DFT results

Within r2SCAN+rVV10, a C atom (bonded to H, 2 C and Hf; C-C 1.41 to 1.42 Å, C-Hf 2.53 Å; one of 5 alike) of intact adsorbed HfCp2Cl2 on hydroxylated monoclinic ZrO2(-111), with 4.5 bridging OH per nm² (coverage 0.75 per nm²) (remark: partly dissociated, with a bond stretched by over 18%; at best metastable, as a reacted form is lower; a bond of the surface opens) is found to have a bond length C-H of 1.08 Å and a height above the adsorbate-free surface's top heavy atom of 3.7 Å.

An O atom (bonded to 2 In and 2 Zn; 3.08 Å from the defect) at an O vacancy with one H 3.5 Å away (charge -1; as H on metal; the missing O was bonded to 3 In and 1 Zn; the metals nearest to the vacant site are In at 1.9 Å, In at 2.2 Å, In at 2.2 Å, In at 2.4 Å and Zn at 2.9 Å) in amorphous In-Ga-Zn oxide (In:Ga:Zn = 4:2:3) was studied in LAK on r2SCAN geometries (remark: such values missed their lab check; a learned potential made the glass; it may ionize in a larger cell; metals trap two of the electrons, and in HSE06 such forms are almost never as stable as charge +1), where its quadrupole coupling C_Q of ¹⁷O equals 2.92 MHz.

Li on Mg's site next to Na on Mg's site in MgO [Fm-3m] (charge 0, spin 1, about C2v symmetry, nucleus: O with 5 Mg at 2.07 to 2.13 Å and 1 Li at 2.11 Å, 3.02 Å from the atom with the most spin, mean of 2 alike) was studied in r2SCAN on HSE06 geometries (remark: HSE06, which gave the structure, may spread the hole too far), where its quadrupole coupling eQVzz/h of ¹⁷O equals -1.57 MHz and its net spin on the atom (in its Voronoi cell) equals 0.110 electrons.

Within LAK on r2SCAN geometries, an O atom (bonded to 2 Ga and 1 Zn at 1.86 to 1.98 Å) in amorphous Ga-Zn oxide (Ga:Zn = 2:1) (defect-free, quenched sample 7) (remark: such values missed their lab check; a learned potential made the glass) is found to have a quadrupole coupling C_Q of ¹⁷O of 6.55 MHz.

An O atom (bonded to 1 Ga and 2 Zn; 3.38 Å from the defect) at interstitial H (charge -1; as H on metal; nearest metals Ga at 1.6 Å, Ga at 2.5 Å, Zn at 2.7 Å, Ga at 2.8 Å and Zn at 3.0 Å) in a-Ga-Zn-O (cation ratio Ga:Zn = 1:1) was studied in r²SCAN (remark: not checked against measurements; a learned potential made the glass; usually not the lowest form at this charge; includes a lasting rearrangement of the glass; without the cell's charged background, about 0.2 eV higher per unit of positive charge; with the core hole its sign may differ), where its initial-state O 1s binding-energy shift (relative to its element's mean in the defect-free film) equals -0.58 eV and its initial-state O 1s binding-energy shift (relative to the same atom without the defect) equals -0.15 eV.

A Ga atom (neighbours O at 1.86, 1.89, 1.91, 2.03 and 2.08 Å; nearest metal Ga at 3.03 Å; 2.99 Å from the defect) at an O vacancy (charge +2; the missing O was bonded to 3 Ga; nearest metals Ga at 1.9 Å, Ga at 2.2 Å, Ga at 2.8 Å, Ga at 3.0 Å and Ga at 3.3 Å) in a-In-Ga-O (cation ratio In:Ga = 1:5) was studied in r2SCAN ΔSCF (remark: not checked against measurements; a learned potential made the glass; includes a lasting rearrangement of the glass; without the cell's charged background, about 0.2 eV higher per unit of positive charge), where its core-level Ga 2p binding-energy shift (relative to its element's mean in the defect-free film) equals -0.78 eV.

Within PBE0-D3(BJ)/SMD//B3LYP-D4 with no outer waters, the aqueous conversion of [Co(C6H6NO6)(H2O)2]⁻ (distorted octahedral, quartet, ligand bound by 1 amine N and 3 carboxyl O) to [Co(C6H6NO6)(H2O)]⁻ (trigonal bipyramidal, quartet, ligand bound by 1 amine N and 3 carboxyl O) (balanced by liquid water; ligand, in any protonation state: nitrilotriacetate) (remark: not checked against measurements) is found to have a standard Gibbs energy change at 25 °C of -11.5 kJ/mol.

Within r2SCAN+rVV10, initially bare monoclinic WO3(001), after replacing 3.7 O per nm² by 2 Br each (1.08 nm² cell) is found to have a mean Bader charge (added Br bonded to 1 W) of -0.38 e and a mean Br-W bond length (added Br bonded to 1 W) of 2.476 Å.

Within r²SCAN, W migration by the interstitial mechanism in RuSi [Pm-3m] is found to have a magnetic moment of W (in the lowest state) of 0 μB, a relaxation volume (in the lowest state) of 31.4 Å³, a shortest W-Si distance (in the lowest state) of 2.50 Å and a shortest W-Ru distance (in the lowest state) of 2.61 Å.

Within optB88-vdW//rev-vdW-DF2, MoF₅* → MoF₄* + F* on Mo(110) precovered with 10.7 Si/nm² (in-plane cell area 1.12 nm²) (remark: the same calculation in rev-vdW-DF2 missed its lab check on clean surfaces' barriers) is found to have an energy of the transition state relative to the gas-phase reactant of -2.51 eV and an energy of the transition state less that on the clean surface, both relative to the gas of 1.49 eV.

Si at the La position next to an O self-interstitial (Si_La–Oᵢ) in hexagonal lanthana [P3̄m1, #164] (charge +2, spin 1/2, about Cs symmetry, nucleus: La with 7 O at 2.33 to 2.69 Å, 3.55 Å from the atom with the most spin) was studied in DD-PBE0 on HSE06 geometries, where its net spin on the atom (in its Voronoi cell) equals 0.007 electrons.

Ag solute at the fcc Ir Σ5 (001) twist boundary (Ir-site substitution, solute areal density 1.35 nm⁻²) was studied in LAK + Landauer transport (remark: the same calculation in r2SCAN missed its lab check on pure metals' clean boundaries; may not be converged), where its specific resistance added to the clean boundary's equals 0.084 fΩ m², its specific resistance equals 0.707 fΩ m², its mean electron reflection probability equals 58.5 % and its Landauer conductance per area equals 0.8271 ×10¹⁵ S/m².

F at an interstitial site (Fᵢ) in WSi₂ (tungsten disilicide) [I4/mmm, #139] (energetically most favorable site, F supplied by HF precursor, H₂ given off) was studied in PBEsol on rescaled r2SCAN geometries (remark: not checked against measurements), where its solution energy (without zero-point energy) equals 5.72 eV and its solution energy (with zero-point energy from r2SCAN) equals 5.69 eV.

the reaction Al(C2H5)3* → Al(C2H5)2* + C2H5* on Al-terminated γ-TiAl(110) precovered with 6.6 C2H5 per nm² (in-plane cell area 1.37 nm²) was studied in r2SCAN+rVV10//rev-vdW-DF2 (remark: the same calculation in rev-vdW-DF2 missed its lab check on clean surfaces' barriers; the barrier may be too high, as the path starts above the reactants' lowest state; the saddle has no imaginary mode on a rigid slab; the surface itself rearranges; the layer rearranges into a higher form than its reference, and a lower one may exist; may include a further rebuilding of the surface; the slab's lower magnetic state isn't used), where its energy of the transition state relative to the gas-phase reactant equals 2.18 eV.

Within detailed balance with unit sticking on r2SCAN+rVV10//rev-vdW-DF2, CH₃F on the Co/Si-terminated (110) surface of CoSi₂ (remark: the same calculation in rev-vdW-DF2 missed its lab check on binding energies) is found to have a log10 of the desorption rate constant in s⁻¹ (200 °C) of 11.0, a log10 of the desorption rate constant in s⁻¹ (300 °C) of 11.5 and a log10 of the desorption rate constant in s⁻¹ (400 °C) of 11.8.

Within GGA-PBEsol, an isolated Au adatom at the A-type step (square microfacet) of Ag(111) (remark: the same calculation in r2SCAN+rVV10 missed its lab check on barriers) is found to have a hopping barrier on the upper terrace of 0.089 eV, a hopping barrier along the step's foot of 0.390 eV, a barrier for descending the step by a hop, from its upper edge of 0.443 eV, a Ehrlich-Schwoebel barrier by a hop (descent saddle less terrace saddle) of 0.313 eV, a barrier for descending the step by exchange, from its upper edge of 0.270 eV and a Ehrlich-Schwoebel barrier by exchange (descent saddle less terrace saddle) of 0.141 eV.

An In atom (bonded to 5 O at 2.02 to 2.20 Å) in amorphous In-Ga-Zn oxide (In:Ga:Zn = 2:1:3) (defect-free, quenched sample 5) was studied in LAK on r2SCAN geometries (remark: such values missed their lab check, which had only other elements; a learned potential made the glass), where its quadrupole coupling C_Q of ¹¹⁵In equals -120 MHz.

The etch step *AlCl2 + Cl2(g) → *AlCl2-Cl + Cl (on 1 Al and 1 N), where Cl is shared with Al (Cl2 splitting its Cl-Cl bond; once the site has reacted with 2 Cl2) on clean (101̄0) surface of AlN (surface area of 0.93 nm² per cell) was studied in ωB97M-V//r2SCAN+rVV10 (remark: not checked against measurements), where its adsorption energy before reaction (negative if bound) equals -0.61 eV.

CH3CH2NCH2 adsorbed on Al-terminated Ni2Al3(10-11) was studied in RPBE//rev-vdW-DF2 (remark: the same calculation in rev-vdW-DF2 missed its lab check), where its adsorption energy (negative if bound) equals -1.70 eV and its formation energy (against CH4(g), NH3(g) and H2(g)) equals 2.33 eV.

Within LAK on r2SCAN geometries, ZnO (P63mc) with Bi on 1.39% of the Zn sites (5.9×10²⁰ cm⁻³) (periodic array of neutral dopants, at the undoped r2SCAN lattice, no spin-orbit coupling) (remark: not checked against measurements) is found to have a Fermi level above the conduction band edge (undoped host with as many electrons in rigid bands) of 0.835 eV and a density of states at the Fermi level (undoped host with as many electrons in rigid bands) of 1.4e+21 per eV per cm³.

Within r²SCAN, an O atom (neighbours Ga at 1.92 Å (which has 4 O), Ga at 2.00 Å (5 O), In at 2.32 Å (6 O), In at 2.34 Å (6 O); 2.5 Å from the defect) at an O vacancy (charge +2; the missing O was bonded to 3 In and 1 Ga; nearest metals In at 2.0 Å, In at 2.0 Å, Ga at 2.2 Å, In at 2.6 Å and Ga at 3.7 Å) in a-In-Ga-O (cation ratio In:Ga = 3:1) (remark: such values missed their lab check; a learned potential made the glass) is found to have a quadrupole coupling C_Q of ¹⁷O of 2.72 MHz and a field-gradient asymmetry η of 0.60.

Within r2SCAN+rVV10, a neutral N atom on Si's site in clean silicon(001)-2×1 with its top two layers of germanium (A = 2.36 nm² per surface cell) (remark: includes a rearrangement of the surface) is found to have a mean length of the N atom's bonds to the host (in the third atomic layer (under a dimer row)) of 2.01 Å, a mean length of the N atom's bonds to the host (in the fourth atomic layer (between the dimer rows)) of 1.83 Å, a mean length of the N atom's bonds to the host (in the fourth atomic layer (under a dimer row)) of 1.82 Å and a mean length of the N atom's bonds to the host (in the sixth atomic layer) of 1.84 Å.

a shorted metal-ferroelectric-metal structure of Pca2_1 ZrO₂(001) with Mo-terminated MoN(0001) as top and bottom electrodes (film: 8 cation layers, single domain, electrodes: NiAs-type MoN strained to film, interfaces: abrupt, polarization reference: cubic fluorite) was studied in LDA on r2SCAN+rVV10 geometries (remark: not checked against measurements; the electrode is strained by up to 7.6%), where its out-of-plane electric field in the film (negative if it opposes the polarization) equals 5.0 MV/cm.

Within LAK on r2SCAN geometries, an In atom (bonded to 5 O; 3.28 Å from the defect) at interstitial H (charge +1; as a hydroxyl; nearest metals Zn at 2.3 Å, Zn at 2.4 Å, In at 2.7 Å, Zn at 2.9 Å and In at 2.9 Å) in a-In-Zn-O (cation ratio In:Zn = 2:1) (remark: such values missed their lab check, which had only other elements; a learned potential made the glass) is found to have a quadrupole coupling C_Q of ¹¹⁵In of 154 MHz.

Zr at the Ga position (Zr_Ga) in GaAs (gallium(III) arsenide) (charge 0, spin 1/2, about D2 symmetry, nucleus: Ga with 4 As at 2.44 to 2.46 Å, 4.06 Å from the atom with the most spin, mean of 4 alike) was studied in DD-PBE0 on HSE06 geometries (remark: the isotropic part lacks core polarization), where its isotropic ⁶⁹Ga hyperfine coupling a equals 158 MHz and its axial ⁶⁹Ga hyperfine coupling b (A∥ = a + 2b) equals 3.04 MHz.

A Si dangling bond (backed by two Si and one Ge, a centre of the Pb family) near the interface of SiO2 on Si0.5Ge0.5(001) strained to Si (0.9 Å into the Si0.5Ge0.5 from interface 1, total charge 0, reaction: Si-H + H′2 → Si-H′ + HH′) was studied in HISS + transition-state theory with a kT/h prefactor (remark: one path at one site in one model; the products have a lower arrangement; the same calculation in HSE06 missed its lab check), where its log10 of the zero-point-corrected reverse rate per second (at 125 °C) equals -19.5 and its log10 of the zero-point-corrected reverse rate per second (at 400 °C) equals -6.0.

Within r²SCAN, Co substituting for Si at the coincidence interface of Si-terminated CoSi2(111) with Ti(0001) (one antisite atom per 0.86 nm², matched at 7:12 surface cells, rotated by 10.9°, Ti strained by -2.2% and -2.2%) (remark: this method missed its lab check; an idealized interface, with no sites tried inside the Ti; the partner has distorted; the host has moments that may be an artifact; the interface was relaxed in a higher electronic state; the conductor would break within itself first) is found to have a Rice-Wang change in the work of separation per antisite atom (negative if embrittling) (antisite atom on the Ti fracture surface) of 0.71 eV and a change in the work of separation per area (antisite atom on the Ti fracture surface) of 0.13 J/m².

An O atom (neighbours Ga at 1.94 Å (which has 3 O), In at 2.11 Å (5 O), In at 2.20 Å (5 O), In at 2.28 Å (6 O); 3.57 Å from the defect) at an O vacancy holding one H (charge 0; as H on metal; the missing O was bonded to 2 In and 1 Ga; nearest metals Ga at 1.9 Å, In at 2.3 Å, Zn at 2.7 Å, In at 2.7 Å and In at 3.6 Å) in InGaZnO₄ (amorphous, quench rate = 270 K/ps) was studied in LAK on r2SCAN geometries (remark: a learned potential made the glass; it may ionize in a larger cell; this form is never the stable one in HSE06), where its net s spin on the atom (in its PAW sphere) equals 0.008 electrons and its net p spin on the atom (in its PAW sphere) equals 0.048 electrons.

Within GGA-PBEsol, Bi_3/4H-SiC(0001) with each topmost Si atom capped by one H (most stable configuration found, no reaction with the surface) (remark: the same calculation in r2SCAN+rVV10 missed its lab check) is found to have a binding energy per atom against free atoms (positive if bound) of 1.90 eV.

Within HSE, Sc at the Nb position (Sc_Nb) in ferroelectric LN (remark: this charge state isn't settled) is found to have a distance from the Sc atom to its nearest neighbour, O (charge -2) of 2.02 Å and a displacement of the Sc atom from the lattice site (charge -2) of 0.05 Å.

Within r²SCAN, an interstitial Mn atom in porous organosilicate glass (SiCOH) with two methyls per three Si atoms (charge state +1, averaged over cells) (remark: not checked against measurements; the glass is a bond-switching model; a lower path may be missing) is found to have a barrier to migrate 10 Å from its lowest site of 0.75 eV.

An O atom (in C8H19HfO3; bonded to C and Hf, and to Hf of the surface) of the adsorbed product of the step O-Hf(OtBu)3* + H2O → O-Hf(OH)(OtBu)2* + tBuOH (earlier: Hf(OtBu)4 binds at O-H and loses OtBu as tBuOH) on hydroxylated (1̄11) surface of monoclinic HfO₂ with 2.3 terminal and 2.3 bridging OH groups per nm² (adsorption density 0.76 nm⁻²) was studied in PBEsol ΔSCF on r2SCAN+rVV10 geometries (remark: not checked against measurements; the product may have lower forms), where its core-level O 1s binding-energy shift (relative to O bonded to C and Hf in gaseous Hf(OtBu)4) equals 0.45 eV.